Computed values

formula  case  method  remark  core-level In 3d5/2 binding energy (from the vacuum level of the adsorbate-free surface, calibrated to one measured line) [eV]
pristine InP (110) facet  surface In atom (bonded to 3 P, and to O of the adsorbate; 0.4 Å below the adsorbate-free surface's top heavy atom) beside intact adsorbed RuO4, coverage 0.68 × 10¹⁴ cm⁻²  r2SCAN ΔSCF on r2SCAN+rVV10 geometries  its lab check passed, but had no case like this; partly dissociated, with a bond stretched by over 18%; its calibration, in a metal, may not carry over; at best metastable, as a reacted form is lower  449.03
hydroxylated bixbyite In₂O₃(111) surface with 3.4 bridging OH groups per nm²  surface In atom (bonded to 5 O, and to O of the adsorbate; 1.7 Å below the adsorbate-free surface's top heavy atom; one of 2 alike) beside reacted acetic acid (split into C2H3O2 (on In) and H (on O)), coverage 0.56 × 10¹⁴ cm⁻²  PBEsol ΔSCF on r2SCAN+rVV10 geometries  its calibration, in a metal, may not carry over; other products may be lower  448.51